Simulation summary

formula & space group & case & functional & remark & result \\
\hline
SrPtTeO$_{6}$ & #149 & -3% equibiaxial strain in (0001) & DFT-LDA & - & volume 13.2 Å³/atom \\
InGaO3 & Pcca & on the lattice of BiGaO3 & DFT (r2SCAN) & - & lowest optical phonon at the zone centre (negative if imaginary) -97.43 cm⁻¹; mean electronic relative permittivity 4.532; long-wavelength refractive index (mean over directions) 2.129 \\
YCoH$_{6}$ & #166 & - & DFT (PBEsol) & - & bulk modulus 88 GPa \\
GaAl4N2As3 & I-4m2 & on the lattice of GaAl4N2P3 & hybrid DFT (HSE06) & without LO-TO splitting & highest zone-center phonon 609 cm-1 \\
GaAl2P2As & P3m1 & at 2 GPa & mTASK & - & calculated smallest direct gap 2.952 eV \\
Pt2Au & P-3m1 & - & DFT (PBEsol) & - & calculated band gap 0.00 eV \\
MgY$_{2}$GeO$_{6}$ & #148 & - & DFT (PBEsol) & - & electron effective mass 0.52 m_e \\
CuAl$_{4}$InO$_{8}$ & #160 & - & HSEsol & without LO-TO splitting & highest zone-center phonon 771 cm-1 \\
Ba$_{2}$NiCd & #160 & - & r2SCAN+rVV10 & - & volume 38.3 Å³/atom \\
Mo3Cu & Pm-3n & - & DFT (r2SCAN) & - & density of states within about 0.2 eV of the Fermi level 0.720 states/eV per atom; shear modulus (Hill average) 104.1 GPa; Young's modulus (Hill average) 274.4 GPa; elastic constant C11 468.1 GPa; elastic constant C12 142.9 GPa; elastic constant C44 76.60 GPa \\
Au$_{3}$Zn$_{2}$Al & #65 & P = 10 GPa & DFT (r2SCAN) & - & longest distance from Au to its first shell of neighbours 3.170 Å; change in volume -6.049 % \\
GeSe2 & P63mc & -4.5% biaxial strain in the (0001) plane, other dimensions held & optPBE-vdW & - & density of states within about 0.2 eV of the Fermi level 0.340 states/eV per atom; energy relative to the unstrained cell 48.47 meV/atom; mean in-plane stress, positive in tension -7.771 GPa \\
LaPtIn3 & I4mm & -2% biaxial strain in the (001) plane & hybrid DFT (HSE06) & - & density of states within about 0.2 eV of the Fermi level 0.410 states/eV per atom; energy relative to the unstrained cell 2.126 meV/atom; mean in-plane stress, positive in tension -0.383 GPa \\
V10InGa & C2/m & -2% biaxial strain in the (100) plane & PET-OMAD-S (machine-learned potential) & - & volume 13.4 Å³/atom \\
Cs$_{2}$ZnSnTe$_{4}$ & #121 & - & PET-OMat-S (machine-learned potential) & - & bulk modulus 14 GPa \\
Hf$_{2}$ZrIr$_{6}$Pt$_{3}$ & #12 & -0.75% equibiaxial strain in (001) & DFT (r2SCAN) & - & longest distance from Zr to its first shell of neighbours 2.825 Å; strain normal to the (001) plane 0.396 % \\
Ba$_{2}$AuP & #225 & - & r2SCAN+D3(BJ) & - & formation energy -1.07 eV/atom \\
Cu$_{2}$HgGeS$_{2}$Te$_{2}$ & #5 & +2% equibiaxial strain in (010) & HISS & - & calculated band gap 1.17 eV \\
wurtzite-derived zinc silicon nitride & - & -1% equibiaxial strain in (001) & HISS & - & calculated band gap 5.97 eV \\
BaIrRhO6 & P312 & - & hybrid DFT (HSE06) & - & bulk modulus 97 GPa \\
Zn$_{2}$SnS$_{2}$Se & #156 & - & DFT (r2SCAN) & - & calculated band gap 1.74 eV \\
MgCdHg4Te6 & P3m1 & - & DFT (r2SCAN) & without LO-TO splitting & highest zone-center phonon 255 cm-1 \\
Zr$_{2}$Pb$_{2}$CGe$_{3}$ & #25 & - & DFT (r2SCAN) & - & density of states within about 0.2 eV of the Fermi level 0.511 states/eV per atom \\
Au$_{3}$InSnBi & #146 & - & hybrid DFT (HSE06) & - & density of states within about 0.2 eV of the Fermi level 0.338 states/eV per atom \\
K2PBr5 & C2 & - & DFT (r2SCAN) & - & mean electronic relative permittivity 2.907; long-wavelength refractive index (mean over directions) 1.705 \\
Ti2MoAlC2 & P63mc & - & hybrid DFT (HSE06) & - & formation energy -0.76 eV/atom \\
NbRh2Hg & Fmmm & - & PBEsol+DMFT & - & largest lasting moment of a d shell in the paramagnet 0.067 μB; largest instantaneous moment of a d shell 1.715 μB; mass enhancement of the quasiparticles 1.128 \\
Mg$_{3}$VO$_{4}$ & #13 & -3.6% equibiaxial strain in (100) & r2SCAN0 & - & magnetic moment 0.00 μB/atom \\
Ni$_{3}$In$_{2}$Ge & #191 & -0.8% equibiaxial strain in (11$\bar{2}$0) & optB86b-vdW & - & density of states within about 0.2 eV of the Fermi level 0.559 states/eV per atom \\
Rb4LiH5 & R-3m & - & PET-MAD-S 1.6+D3(BJ) (machine-learned potential) & doubtful: the cell is unstable against strain in DFT & elastic constant C11 9.53 GPa; elastic constant C12 25.50 GPa; elastic constant C13 9.64 GPa; elastic constant C33 32.55 GPa; elastic constant C44 14.84 GPa \\
BaMgOPo & #186 & +3% equibiaxial strain in (0001) & HISS+SOC & - & calculated band gap 2.17 eV \\
Bi4Se2S & R-3m & at 3 GPa & r2SCAN+D3(BJ) & - & lowest optical phonon at the zone centre (negative if imaginary) 31.00 cm⁻¹ \\